PBEsol predicts that FeB-type MnB [Pnma, #62] (biaxially strained by +4.5% in the (001) plane) has a density of states within about 0.2 eV of the Fermi level of 0.513 states/eV per atom, a spin polarisation near the Fermi level of 24.02 %, a largest spin moment on one atom of 1.927 μB and a mean in-plane stress, positive in tension of 22.24 GPa.
PBE+D3(BJ) predicts that simple cubic Si has a density of states within about 0.2 eV of the Fermi level of 0.407 states/eV per atom and a mean Fermi velocity of 13.23 10⁵ m/s.
PBE predicts that NbMo3 [Pm-3n] has a density of states within about 0.2 eV of the Fermi level of 0.768 states/eV per atom.
LDA predicts that AgRbF3 [Pm-3m, #221] (+1% [111] uniaxial strain, lateral dimensions fixed) has a density of states within about 0.2 eV of the Fermi level of 0.260 states/eV per atom, an energy relative to the unstrained cell of 0.494 meV/atom and a uniaxial stress, positive in tension of 0.992 GPa.
PBEsol predicts that NiRh2Fe [P-6m2, #187] (constrained to the FeCo2Ni lattice) has a density of states within about 0.2 eV of the Fermi level of 1.422 states/eV per atom, a mean Fermi velocity of 2.923 10⁵ m/s and a largest spin moment on one atom of 1.373 μB.
PBE predicts that Ba2SbI [P4/mmm] (+2.4% biaxial strain in the (001) plane, other dimensions held) (remark: doubtful) has a density of states within about 0.2 eV of the Fermi level of 0.126 states/eV per atom.
PBEsol gives Al3NiCoIr [P4mm, #99] (constrained to the IrPtNiAl3 lattice) a density of states within about 0.2 eV of the Fermi level of 0.487 states/eV per atom, a spin polarisation near the Fermi level of 5.64 %, a largest spin moment on one atom of 0.346 μB, a Drude plasma energy (mean over directions) of 4.403 eV, a Drude plasma energy (in the basal plane) of 4.078 eV and a resistivity times mean free path, ρλ (mean over directions) of 12.32 10⁻¹⁶ Ω m².
PBEsol predicts that W7Nb [P-4m2] (remark: doubtful) has a density of states within about 0.2 eV of the Fermi level of 0.445 states/eV per atom.
PBEsol gives NaYAsBr [P4/mmm] (-3% biaxial strain in the (001) plane) (remark: doubtful) a density of states within about 0.2 eV of the Fermi level of 0.038 states/eV per atom.
r²SCAN predicts that Ta2VC3 [Immm] has a density of states within about 0.2 eV of the Fermi level of 0.413 states/eV per atom.
r²SCAN gives NiIr2HfSi4 [Pm, #6] a density of states within about 0.2 eV of the Fermi level of 0.445 states/eV per atom.
PW91 predicts that AgCuNiSn [F-43m] (+1.5% biaxial strain in the (001) plane) has a density of states within about 0.2 eV of the Fermi level of 0.416 states/eV per atom, a mean Fermi velocity of 8.065 10⁵ m/s, an energy relative to the unstrained cell of 0.819 meV/atom and a mean in-plane stress, positive in tension of 0.622 GPa.
PBE gives NiIrGeSi [Pmn2_1, #31] a density of states within about 0.2 eV of the Fermi level of 0.183 states/eV per atom.
r²SCAN gives ZrSc2As2Se2 [Pmmm, #47] a density of states within about 0.2 eV of the Fermi level of 0.347 states/eV per atom.
SCAN predicts that PtPdNi2Si4 [Pm] (-1% biaxial strain in the (100) plane) has a density of states within about 0.2 eV of the Fermi level of 0.252 states/eV per atom.
optB88-vdW predicts that a sheet of FeBr2 (constrained to the CuBr2 lattice) (remark: doubtful) has a density of states within about 0.2 eV of the Fermi level of 1.003 states/eV per atom.
WC predicts that Li2PbNAs [P4/mmm] (-1% biaxial strain in the (001) plane) has a density of states within about 0.2 eV of the Fermi level of 0.559 states/eV per atom.
PBEsol predicts that L12 Pd3Ti has a density of states within about 0.2 eV of the Fermi level of 0.574 states/eV per atom, a mean Fermi velocity of 2.062 10⁵ m/s, a shear modulus (Hill average) of 100.5 GPa, a Young's modulus (Hill average) of 259.7 GPa, an elastic constant C11 of 302.5 GPa and an elastic constant C12 of 161.4 GPa.
PBE predicts that WHfN2 [P-6m2, #187] has a density of states within about 0.2 eV of the Fermi level of 0.249 states/eV per atom and a mean Fermi velocity of 2.829 10⁵ m/s.
PBE+SOC predicts that Sn3SiGe4 [Amm2] has a density of states within about 0.2 eV of the Fermi level of 0.089 states/eV per atom.
PBEsol predicts that AlMgY [P-62m, #189] has a density of states within about 0.2 eV of the Fermi level of 0.597 states/eV per atom.
PBE predicts that Ni2AuFe [Pmma, #51] has a density of states within about 0.2 eV of the Fermi level of 0.943 states/eV per atom, a spin polarisation near the Fermi level of -65.00 % and a largest spin moment on one atom of 2.929 μB.
WC gives GaZn4AuOs2 [R-3m, #166] a density of states within about 0.2 eV of the Fermi level of 0.373 states/eV per atom.
r²SCAN gives NbZr2Hf2N5 [I4/mmm, #139] a density of states within about 0.2 eV of the Fermi level of 0.289 states/eV per atom.